PBEsol+U run on AuCoS2 in R-3m finished: elastic Debye temperature = 315.0 K
PBEsol run on GeRu2SiY in I4mm finished: elastic constant C44 = 67.27 GPa, Poisson's ratio (Hill average) = 0.298, longitudinal speed of sound in a polycrystal = 5.697 km/s, transverse speed of sound in a polycrystal = 3.056 km/s, elastic Debye temperature = 397.0 K
HSE06 run on As3P5Re2 in P1 finished: electron effective mass = 0.25 m_e
LDA run on Ga2Rh3V in P4/mmm finished: calculated band gap = 0.00 eV
GFN1-xTB (tight binding) run on Cl4Cu2Zn in P-42m (remark: without LO-TO splitting) finished: highest zone-center phonon = 257 cm-1
HSE12 run on Pb3CdSe4 in C2/m, -0.75% biaxial strain in the (010) plane (remark: doubtful: the k-points may have missed a band edge, or a crossing of bands) finished: calculated band gap = 1.42 eV
PBEsol run on Al2Ga3NP4 in R3m finished: formation energy = -0.35 eV/atom
r2SCAN run on InAlPSb in Pmm2 finished: lattice constant a = 4.212 Å, lattice constant b = 4.285 Å, lattice constant c = 6.040 Å, density = 4.486 g/cm³, mean distance to the nearest neighbour = 2.530 Å, shortest distance from P to its first shell of neighbours = 2.443 Å